Calculated properties

formula & symmetry & system & functional & remark & result \\
\hline
NH2/NH-terminated β-Si3N4(0001) (6.0 NH2/nm², 6.0 NH/nm²) & - & etch step (*N)2SiF2 + HF(g) + MeOH(g) → (*N)SiF3 + *NH + CH3OH(g) (HF breaking the Si-N back bond, with MeOH as the proton's relay; once the site has reacted with 1 HF; the site also has a dative bond to *NH2), 1.50 nm² surface cell & RPBE//r2SCAN+rVV10 & not checked against measurements; a better way to the gas may need less & desorption energy of the gaseous product 0.07 eV \\
*CH3C + *O → *CH2C + *OH on Ru(0001) & - & - & rev-vdW-DF2 & not checked against measurements & reaction energy (each species adsorbed separately) 0.63 eV \\
a-In–Ga–Zn–O with cation ratio In:Ga:Zn = 3:1:2 & - & O atom (bonded to 2 In and 2 Zn; 3.60 Å from the defect) at an O vacancy (charge +2; the missing O was bonded to 4 In; nearest metals In at 2.0 Å, In at 2.3 Å, In at 2.4 Å, In at 2.4 Å and Ga at 3.3 Å) & DFT (r2SCAN) & such values missed their lab check; a learned potential made the glass; includes a lasting rearrangement of the glass & quadrupole coupling C_Q of ¹⁷O 2.24 MHz; field-gradient asymmetry η 0.38 \\
unsupported (011) nanosheet comprising 8 cationic layers of m-ZrO2 (P21/c) & - & with 1 adsorbed NH3 per face in a 38 Å² surface unit cell & one-shot HSE06 on r2SCAN+rVV10 orbitals and geometries & not checked against measurements & surface energy (mean of both faces, relative to the crystal and free NH3 at 0 K) 0.84 J/m2; energy relative to the bulk monoclinic (P21/c) phase and free NH3 at 0 K 249.6 meV per cation; energy change from the bare film (per NH3 taken up, negative if favorable) -1.521 eV \\
the gas-phase ion-pair formation e⁻ + SiFCl2Br → SiFCl2⁺ + Br⁻ + e⁻ & - & - & CCSD(T)//ωB97X-D3(BJ) & not checked against measurements & thermochemical threshold energy at 0 K 8.90 eV \\
Si(100) (2×1) reconstructed surface with every dimer atom capped by one Cl & - & reaction Cl* + Si2H6 → SiH3* + SiH3Cl, 1.18 nm² supercell & r2SCAN+rVV10 & the saddle covers only part of the step & Si-Cl distance at the transition state (a bond that the reaction forms) 2.31 Å; Si-Si distance at the transition state (a bond that the reaction forms) 2.77 Å; Cl-Si distance at the transition state (a bond that the reaction breaks) 3.52 Å; Si-Si distance at the transition state (a bond that the reaction breaks) 2.52 Å; lower bound on the transition state's imaginary frequency 203 cm-1 \\
unmodified HfO2(-111) in the monoclinic phase & - & ordered monolayer of the phosphonic acid C6H6F9O3P (R-PO(OH)2 → RPO3H* + H*, R = 1H,1H,2H,2H-perfluorohexyl, H* on a surface anion), packing density 3.44 molecules/nm², 3 per supercell & rev-vdW-DF2 & - & number of gauche bonds in the tails 0 per cell; mean number of bonds to the surface 2 per molecule; mean bond length from the molecule's O to the surface's Hf 2.20 Å \\
tetragonal (P42/nmc) Hf0.75Zr0.25O2 with Sr on 6.25% of the cation sites and compensating vacancies on 3.12% of the O sites & - & stress-free, one quasi-random Hf23Zr7Sr2O62 cell & DFT (LDA) & not checked against measurements; the tetragonal cell is distorted, and is tetragonal only on average & shortest edge of the pseudocubic cell 5.056 Å; middle edge of the pseudocubic cell 5.064 Å; longest edge of the pseudocubic cell 5.100 Å \\
isolated neutral Ru–W diatomic system & - & lowest potential curve found, separated-atom asymptote set to zero & scalar-relativistic r2SCAN & not checked against measurements & interaction energy (0.8 Å apart) 636.4 eV; interaction energy (0.9 Å apart) 371.9 eV; interaction energy (1 Å apart) 219.5 eV \\
the reaction SiCl3OC(CH3)(CHC(CH3)(O))* → SiCl2OC(CH3)(CHC(CH3)(O))* + Cl* on Si-terminated IrSi(011) (axes b < a < c) & - & - & harmonic transition-state theory on r2SCAN+rVV10//rev-vdW-DF2 & the same calculation in rev-vdW-DF2 missed its lab check on barriers; a lower, chelated state may have been missed & log10 of the forward rate constant in s⁻¹ (200 °C) 3.3; log10 of the forward rate constant in s⁻¹ (300 °C) 4.9; log10 of the forward rate constant in s⁻¹ (400 °C) 6.0 \\
cubic C & Fd-3m & point defect Zn_C, defect conc. 1E20/cm3, q = +1, 3 unpaired e⁻, excl. free-carrier scattering & HSE06 (partly with r2SCAN force constants) + T-matrix and Boltzmann transport & the same calculation in r2SCAN missed its lab check on dopants that give free carriers; leaves out scattering by the defect's spin or reorientation; from a small supercell, whose images affect the defect strongly & lattice thermal conductivity at 200 K 1010 W/(m K); lattice thermal conductivity at 400 K 563 W/(m K); lattice thermal conductivity at 600 K 484 W/(m K) \\
amorphous InGaZnO4 surface with OH at an areal density of 6.9 nm⁻² & - & surface O atom (bonded to Ga and In, and to C of the adsorbate; 2.6 Å below the adsorbate-free surface's top heavy atom) beside intact adsorbed CO, adsorption density 0.86 nm⁻² & r2SCAN+rVV10 & one small patch, and a learned potential made the glass; the surface is metastable, as it has a lower form; at best metastable, as a reacted form is lower; a bond of the surface opens & bond length O-Ga 1.91 Å; bond length O-In 2.29 Å; bond length O-C (to the adsorbate) 1.36 Å \\
RuCp2 adsorbed on α-quartz SiO2(0001) with 9.7 geminal silanols per nm² & - & coverage 0.70 per nm², intact & r2SCAN+rVV10 & - & net Bader charge on the adsorbate 0.06 e; vacuum level shift on adsorption -0.50 eV \\
the aqueous cleavage of the Si-O bond of Si(OH)3-OSi(OH)3 (a cluster model of SiO2) by OH⁻ & - & 6 further explicit waters, etchant at 1 mol/L, associative path & LC-ωPBE-D3(BJ)/SMD//B3LYP-D4 & this method missed its lab check & Gibbs energy barrier at 25 °C (largest rise from the reactants or any minimum reached first) 61.1 kJ/mol; log10 of the Eyring rate per bond in s⁻¹ (25 °C, 1 mol/L of etchant) 2.1 \\
gas-phase dissociative ionization e⁻ + MgHEt → MgH⁺ + C2H5 + 2 e⁻ & - & - & r2SCAN-D4//ωB97X-D3(BJ) & not checked against measurements & thermochemical threshold energy at 0 K 9.18 eV \\
aqueous half-reaction [VOF3(OH)(H2O)]⁻ + H⁺ + e⁻ ⇌ [VOF3(H2O)]⁻ + H2O & - & - & ωB97M-V/SMD//B3LYP-D4 with 12 explicit outer waters & the method's mean absolute error on like measurements is 0.19 V & standard reduction potential vs SHE 1.36 V \\